| Formula | System | Theory | Remark | Result |
|---|---|---|---|---|
| amorphous InGaZnO4 of low density (5.24 g/cm³) | nearest metal to an H on metal at interstitial H (charge -1) | r2SCAN ΔSCF | not checked against measurements; a learned potential made the glass; some sites aren't minima in HSE06; some sites include a lasting rearrangement of the glass; most sites probably have a lower form | 1σ scatter in ΔE$_{B}$(Zn 2p) over 12 sites where the atom is Zn 0.32 eV |
| non-crystalline Ga-Zn oxide of metal composition Ga:Zn = 1:5 | nearest metal to an H on metal at an O vacancy holding one H (charge +1) | r2SCAN ΔSCF | not checked against measurements; a learned potential made the glass; some sites include a lasting rearrangement of the glass | 1σ scatter in ΔE$_{B}$(Zn 2p) over 4 sites where the atom is Zn 0.30 eV |
| amorphous In-Ga-Zn oxide (In:Ga:Zn = 1:3:6) | metal with a share of the trapped electrons at an O vacancy holding one H (charge -1; with two electrons trapped on metals) | LAK ΔSCF on r2SCAN geometries | not checked against measurements; a learned potential made the glass; most sites may ionize in a larger cell; some sites include a lasting rearrangement of the glass; most sites are probably less stable than at charge +1 | 1σ scatter in ΔE$_{B}$(Zn 2p) over 9 sites where the atom is Zn 0.33 eV |
| amorphous InGaZnO_x (In/Ga/Zn molar ratio 2/1/1) | metal atom (of those within 4 Å) whose 1s level changes most at interstitial H (charge +1) | LAK ΔSCF on r2SCAN geometries | not checked against measurements; a learned potential made the glass; some sites aren't minima in HSE06; some sites include a lasting rearrangement of the glass | 1σ scatter in ΔE$_{B}$(Zn 2p) over 6 sites where the atom is Zn 0.21 eV |
| amorphous InGaZnO_x (In/Ga/Zn molar ratio 3/1/1) | random atom, defect-free | r2SCAN ΔSCF | not checked against measurements; a learned potential made the glass | site-to-site variation (1σ) in the Zn 2p core-level shift across 8 sites 0.14 eV |
| amorphous InGaZnO_x (In/Ga/Zn molar ratio 1/3/2) | nearest metal to an H on metal at interstitial H (charge -1) | HSE06 ΔSCF on r2SCAN geometries | not checked against measurements; a learned potential made the glass; some sites aren't minima in HSE06; some sites include a lasting rearrangement of the glass; most sites probably have a lower form | 1σ scatter in ΔE$_{B}$(Zn 2p) over 10 sites where the atom is Zn 0.26 eV |
| amorphous InGaZnO_x (In/Ga/Zn molar ratio 2/1/3) | nearest metal to an H on metal at an O vacancy holding one H (charge -1; with two electrons trapped on metals) | HSE06 ΔSCF on r2SCAN geometries | not checked against measurements; a learned potential made the glass; some sites may ionize in a larger cell; some sites include a lasting rearrangement of the glass; most sites are probably less stable than at charge +1 | 1σ scatter in ΔE$_{B}$(Zn 2p) over 5 sites where the atom is Zn 0.29 eV |
| amorphous In-Zn oxide (In:Zn = 1:3) | nearest metal to an H on metal at an O vacancy holding one H (charge +1) | r2SCAN ΔSCF | not checked against measurements; a learned potential made the glass; some sites aren't minima in HSE06; some sites include a lasting rearrangement of the glass | 1σ scatter in ΔE$_{B}$(Zn 2p) over 12 sites where the atom is Zn 0.25 eV |
| non-crystalline Ga-Zn oxide of metal composition Ga:Zn = 1:2 | metal with a share of the trapped electrons at an O vacancy holding one H (charge -1; with two electrons trapped on metals) | LAK ΔSCF on r2SCAN geometries | not checked against measurements; a learned potential made the glass; some sites may ionize in a larger cell; some sites include a lasting rearrangement of the glass; most sites are probably less stable than at charge +1 | 1σ scatter in ΔE$_{B}$(Zn 2p) over 6 sites where the atom is Zn 0.43 eV |
| amorphous InGaZnO_x (In/Ga/Zn molar ratio 5/1/3) | metal atom (of those within 4 Å) whose 1s level changes most at an O vacancy (charge +2) | HSE06 ΔSCF on r2SCAN geometries | not checked against measurements; a learned potential made the glass; most sites include a lasting rearrangement of the glass | 1σ scatter in ΔE$_{B}$(Zn 2p) over 6 sites where the atom is Zn 0.47 eV |
| non-crystalline In-Zn oxide of metal composition In:Zn = 1:1 | metal atom (of those within 4 Å) whose 1s level changes most at an O vacancy (charge +2) | r2SCAN ΔSCF | not checked against measurements; a learned potential made the glass; some sites include a lasting rearrangement of the glass | 1σ scatter in ΔE$_{B}$(Zn 2p) over 9 sites where the atom is Zn 0.32 eV |
| non-crystalline In-Zn oxide of metal composition In:Zn = 1:2 | metal atom (of those within 4 Å) whose 1s level changes most at an O vacancy (charge +2) | HSE06 ΔSCF on r2SCAN geometries | not checked against measurements; a learned potential made the glass; some sites include a lasting rearrangement of the glass | 1σ scatter in ΔE$_{B}$(Zn 2p) over 4 sites where the atom is Zn 0.25 eV |
| non-crystalline In-Zn oxide of metal composition In:Zn = 1:5 | nearest metal to an H on metal at an O vacancy holding one H (charge -1; with two electrons trapped on metals) | r2SCAN ΔSCF | not checked against measurements; a learned potential made the glass; most sites may ionize in a larger cell; most sites are probably less stable than at charge +1 | 1σ scatter in ΔE$_{B}$(Zn 2p) over 4 sites where the atom is Zn 0.33 eV |
| amorphous InGaZnO_x (In/Ga/Zn molar ratio 10/1/1) | random atom, defect-free | LAK ΔSCF on r2SCAN geometries | not checked against measurements; a learned potential made the glass | site-to-site variation (1σ) in the Zn 2p core-level shift across 8 sites 0.23 eV; average Zn 2p binding energy shift of the 5 Zn atoms coordinated by 4 O, with respect to the Zn average in the defect-free film 0.04 eV; average Zn 2p binding energy shift of the 3 Zn atoms coordinated by 5 O, with respect to the Zn average in the defect-free film -0.04 eV |
| amorphous InGaZnO_x (In/Ga/Zn molar ratio 1/1/2) | metal with a share of the trapped electrons at an O vacancy holding one H (charge -1; with two electrons trapped on metals) | LAK ΔSCF on r2SCAN geometries | not checked against measurements; a learned potential made the glass; most sites may ionize in a larger cell; some sites include a lasting rearrangement of the glass; most sites are probably less stable than at charge +1 | 1σ scatter in ΔE$_{B}$(Zn 2p) over 6 sites where the atom is Zn 0.18 eV |
| non-crystalline Ga-Zn oxide of metal composition Ga:Zn = 1:1 | nearest metal to an H on metal at an O vacancy holding one H (charge +1) | r2SCAN ΔSCF | not checked against measurements; a learned potential made the glass; some sites include a lasting rearrangement of the glass | 1σ scatter in ΔE$_{B}$(Zn 2p) over 4 sites where the atom is Zn 0.13 eV |
| amorphous InGaZnO_x (In/Ga/Zn molar ratio 4/2/3) | metal atom (of those within 4 Å) whose 1s level changes most at interstitial H (charge +1) | r2SCAN ΔSCF | not checked against measurements; a learned potential made the glass; some sites include a lasting rearrangement of the glass | 1σ scatter in ΔE$_{B}$(Zn 2p) over 11 sites where the atom is Zn 0.21 eV |